MGGAC gives substitutional lithium on the palladium site (site 3 of 6) in trigonal PdCo (P3m1) (16.7% Li) a density of states within about 0.4 eV of the Fermi energy of 0.804 states/eV per atom, a spin polarization P close to the Fermi level of -62.81 %, a total spin magnetic moment of the cell of 12.86 μB and a largest local magnetic moment (spin contribution) of 2.071 μB.
DFT (r2SCAN) gives tetragonal Ga6AuCa (P4/mmm) a density of states within about 0.4 eV of the Fermi energy of 0.268 states/eV per atom.
BEEF-vdW gives TaW5Mo3 (P-1) a density of states within about 0.4 eV of the Fermi energy of 0.459 states/eV per atom.
DFT (PBEsol) predicts that the neutral silicon self-interstitial in monoclinic Si5C (P2/m) (24-atom cell) has a density of states within about 0.4 eV of the Fermi energy of 0.158 states/eV per atom.
r2SCAN+rVV10 gives Nb13Au3 (Pmmm) a density of states within about 0.4 eV of the Fermi energy of 1.018 states/eV per atom.
DFT (PBEsol) predicts that trigonal Al3CuAuNiZr3 (P3) has a density of states within about 0.4 eV of the Fermi energy of 0.530 states/eV per atom.
SOGGA gives tetragonal AlMn2Ti (P4/mmm) a density of states within about 0.4 eV of the Fermi energy of 0.701 states/eV per atom, a spin polarization P close to the Fermi level of -54.78 % and a largest local magnetic moment (spin contribution) of 1.710 μB.
DFT (PBEsol) gives substitutional vanadium on the molybdenum site in rhombohedral CoRuMo2Ta4 (R-3m) (1 in 8) a density of states within about 0.4 eV of the Fermi energy of 0.558 states/eV per atom, a spin polarization P close to the Fermi level of 23.01 %, a total spin magnetic moment of the cell of 4.117 μB and a largest local magnetic moment (spin contribution) of 1.006 μB.
DFT (PBEsol) gives a neutral aluminum vacancy (next to 11 Al and 1 Ni) in tetragonal Al8Ni (I4/mmm) (27-atom cell) a density of states within about 0.4 eV of the Fermi energy of 0.455 states/eV per atom.
optB88-vdW gives Ni substituting for Ru (13-fold site) in NbRu3Si2 (P4/mmm) (1 in 12) a density of states within about 0.4 eV of the Fermi energy of 0.499 states/eV per atom.
vdW-DF-C09 gives trigonal Re8Zr3Hf (P3m1) a density of states within about 0.4 eV of the Fermi energy of 0.928 states/eV per atom.
r2SCAN+SOC gives a neutral silver vacancy (site 3 of 4) in orthorhombic SnIn2Ag5 (Pmmm) (32-atom cell) (remark: doubtful: the k-mesh, or the interpolation on it, may be too coarse) a density of states within about 0.4 eV of the Fermi energy of 0.317 states/eV per atom.
HSEsol gives substitutional zinc on the magnesium site in tetragonal TiHf2Mg2 (I4/mmm) (1 in 10) a density of states within about 0.4 eV of the Fermi energy of 0.551 states/eV per atom.
hybrid DFT (HSE06) gives a neutral titanium vacancy (next to 4 Mo, 4 Ni and 6 Ti) in tetragonal Ni2MoTi3 (P4/mmm) (24-atom cell) a density of states within about 0.4 eV of the Fermi energy of 0.697 states/eV per atom.
GAM gives substitutional iron on the cobalt site (12-fold site) in tetragonal Co9GdSi2 (I4_1/amd) (1 in 18) a density of states within about 0.4 eV of the Fermi energy of 1.111 states/eV per atom, a spin polarization P close to the Fermi level of -58.63 %, a total spin magnetic moment of the cell of 38.23 μB and a largest local magnetic moment (spin contribution) of 6.620 μB.
DFT (PBEsol) gives tetragonal CuSrGe (P4/nmm) a density of states within about 0.4 eV of the Fermi energy of 0.507 states/eV per atom.